DFT results

an adlayer of atomic F on Al/Cu-terminated θ-CuAl2(101), 1.41 nm² cell; rev-vdW-DF2 (remark: not checked against measurements; the surface itself rearranges; at best metastable in rev-vdW-DF2; lies above a mixture of thinner and denser layers in rev-vdW-DF2); average formation energy per adsorbate at a coverage of 8.5 nm⁻², relative to gas-phase F₂ -4.22 eV
adlayer of MeCp on Al-terminated D023-ZrAl3(110), surface cell area 2.45 nm²; r2SCAN+rVV10//rev-vdW-DF2 (remark: not checked against measurements); mean formation energy per adsorbate at 2.9 per nm², against CH₄(g) and H₂(g) 6.31 eV; mean formation energy per adsorbate at 4.1 per nm², against CH₄(g) and H₂(g) 6.60 eV; mean formation energy per adsorbate at 4.5 per nm², against CH₄(g) and H₂(g) 6.83 eV
an adlayer of EtCp on Co/Si-terminated CoSi2(110), 1.21 nm² cell; optB88-vdW//rev-vdW-DF2 (remark: not checked against measurements); mean formation energy per adsorbate at 0.8 per nm², against CH₄(g) and H₂(g) 6.07 eV; mean formation energy per adsorbate at 1.6 per nm², against CH₄(g) and H₂(g) 6.11 eV; mean formation energy per adsorbate at 2.5 per nm², against CH₄(g) and H₂(g) 6.10 eV; mean formation energy per adsorbate at 3.3 per nm², against CH₄(g) and H₂(g) 6.41 eV; mean formation energy per adsorbate at 4.9 per nm², against CH₄(g) and H₂(g) 6.70 eV
adsorbed layer of P atoms on Rh(100), surface cell area 1.16 nm²; rev-vdW-DF2 (remark: a forced packing, past saturation); mean formation energy per adsorbate at 14.6 per nm², against PH₃(g) and H₂(g) -1.38 eV; mean formation energy per adsorbate at 16.3 per nm², against PH₃(g) and H₂(g) -1.15 eV
adlayer of IrCp on Ir(100), surface cell area 1.86 nm²; r2SCAN+rVV10//rev-vdW-DF2 (remark: not checked against measurements; a forced packing, past saturation); adlayer formation energy per adsorbate at 5.4/nm², with bulk Ir, gaseous CH₄ and gaseous H₂ as reference states 6.34 eV
CH adlayer on the Al-terminated Ni₂Al₃ (101̄1) facet, surface cell area 1.21 nm²; r2SCAN+rVV10//rev-vdW-DF2 (remark: not checked against measurements; the surface itself rearranges); mean formation energy per adsorbate at 9.9 per nm², against CH₄(g) and H₂(g) 1.27 eV; mean formation energy per adsorbate at 10.8 per nm², against CH₄(g) and H₂(g) 1.42 eV
Cl adatoms on Al/Cu-terminated η2-CuAl(001), axes b < c < a, surface cell area 1.23 nm²; rev-vdW-DF2 (remark: not checked against measurements; the surface itself rearranges); average formation energy per adsorbate at a coverage of 8.1 nm⁻², relative to gas-phase Cl₂ -2.25 eV; average formation energy per adsorbate at a coverage of 9.7 nm⁻², relative to gas-phase Cl₂ -2.12 eV
SiH-covered Si/Ti-terminated Ti₅Si₃(0001), surface cell area 1.44 nm²; optB88-vdW//rev-vdW-DF2 (remark: not checked against measurements); mean formation energy per adsorbate at 2.8 per nm², against SiH₄(g) and H₂(g) -0.68 eV; mean formation energy per adsorbate at 6.9 per nm², against SiH₄(g) and H₂(g) -0.65 eV; mean formation energy per adsorbate at 8.3 per nm², against SiH₄(g) and H₂(g) -0.52 eV; mean formation energy per adsorbate at 11.1 per nm², against SiH₄(g) and H₂(g) -0.38 eV; mean formation energy per adsorbate at 12.5 per nm², against SiH₄(g) and H₂(g) -0.32 eV; mean formation energy per adsorbate at 14.6 per nm², against SiH₄(g) and H₂(g) -0.25 eV